Computed values

* CaTiN2 (space group Pmmn), electrons: HSE06 + SOC 300 K Seebeck coefficient when doped to 1e+18 carriers per cubic centimeter -478 μV K⁻¹, 300 K Seebeck coefficient when doped to 1e+19 carriers per cubic centimeter -280 μV K⁻¹, 300 K Seebeck coefficient when doped to 1e+20 carriers per cubic centimeter -91 μV K⁻¹
* Ba₄Nb₂WO₁₂ (space group R3m, rhombohedral), negative charge carriers (e⁻): r2SCAN + SOC 300 K Seebeck coefficient when doped to 1e+18 carriers per cubic centimeter -546 μV K⁻¹, 300 K Seebeck coefficient when doped to 1e+19 carriers per cubic centimeter -349 μV K⁻¹, 300 K Seebeck coefficient when doped to 1e+20 carriers per cubic centimeter -165 μV K⁻¹, 300 K Seebeck coefficient when doped to 1e+21 carriers per cubic centimeter -83 μV K⁻¹
* BaNiN₃ (space group C2/m, monoclinic), hole-type charge carriers: HSE06 + SOC 300 K Seebeck coefficient when doped to 1e+18 carriers per cubic centimeter 663 μV K⁻¹, 300 K Seebeck coefficient when doped to 1e+19 carriers per cubic centimeter 465 μV K⁻¹, 300 K Seebeck coefficient when doped to 1e+20 carriers per cubic centimeter 272 μV K⁻¹, 300 K Seebeck coefficient when doped to 1e+21 carriers per cubic centimeter 104 μV K⁻¹
* ZnPtTeO₆ (space group P3̄1c, trigonal), hole-type charge carriers: HSE06 + SOC 300 K Seebeck coefficient when doped to 1e+18 carriers per cubic centimeter 785 μV K⁻¹, 300 K Seebeck coefficient when doped to 1e+19 carriers per cubic centimeter 587 μV K⁻¹, 300 K Seebeck coefficient when doped to 1e+20 carriers per cubic centimeter 388 μV K⁻¹, 300 K Seebeck coefficient when doped to 1e+21 carriers per cubic centimeter 190 μV K⁻¹
* CaLaON (space group P4/mmm, tetragonal), negative charge carriers (e⁻): r2SCAN + SOC (remark: The undoped crystal's own electrons and holes change the coefficient by 10 μV/K or more up to 10¹⁹ per cm³ at 600 K and up to 10¹⁹ at 900 K, and the second set's often at heavier doping and lower temperature too. Those values hang on the gap, and on giving electrons and holes the same relaxation time. r2SCAN usually makes a gap too narrow. HSE06 gives these bands a gap of 0.90 eV) 300 K Seebeck coefficient when doped to 1e+18 carriers per cubic centimeter -402 μV K⁻¹, 300 K Seebeck coefficient when doped to 1e+19 carriers per cubic centimeter -213 μV K⁻¹, 300 K Seebeck coefficient when doped to 1e+20 carriers per cubic centimeter -71 μV K⁻¹, 300 K Seebeck coefficient when doped to 1e+21 carriers per cubic centimeter -33 μV K⁻¹
* SrMg₂Sb₂ (space group P3̄m1, trigonal), hole-type charge carriers: r2SCAN + SOC (remark: The undoped crystal's own electrons and holes change the coefficient by 10 μV/K or more up to 10¹⁸ per cm³ at 900 K, and the second set's often at heavier doping and lower temperature too. Those values hang on the gap, and on giving electrons and holes the same relaxation time. r2SCAN usually makes a gap too narrow. HSE06 gives these bands a gap of 1.27 eV) 300 K Seebeck coefficient when doped to 1e+18 carriers per cubic centimeter 440 μV K⁻¹, 300 K Seebeck coefficient when doped to 1e+19 carriers per cubic centimeter 246 μV K⁻¹, 300 K Seebeck coefficient when doped to 1e+20 carriers per cubic centimeter 90 μV K⁻¹, 300 K Seebeck coefficient when doped to 1e+21 carriers per cubic centimeter 26 μV K⁻¹
* β-ZrI₂, negative charge carriers (e⁻): HSE06 + SOC 300 K Seebeck coefficient when doped to 1e+18 carriers per cubic centimeter -652 μV K⁻¹, 300 K Seebeck coefficient when doped to 1e+19 carriers per cubic centimeter -454 μV K⁻¹, 300 K Seebeck coefficient when doped to 1e+20 carriers per cubic centimeter -258 μV K⁻¹, 300 K Seebeck coefficient when doped to 1e+21 carriers per cubic centimeter -87 μV K⁻¹
* BaAu₂(SO₄)₄ (space group C2/m, monoclinic), hole-type charge carriers: r2SCAN + SOC (remark: The holes are so heavy that they may hop rather than move in bands, which the calculation assumes) 300 K Seebeck coefficient when doped to 1e+18 carriers per cubic centimeter 772 μV K⁻¹, 300 K Seebeck coefficient when doped to 1e+19 carriers per cubic centimeter 573 μV K⁻¹, 300 K Seebeck coefficient when doped to 1e+20 carriers per cubic centimeter 375 μV K⁻¹, 300 K Seebeck coefficient when doped to 1e+21 carriers per cubic centimeter 171 μV K⁻¹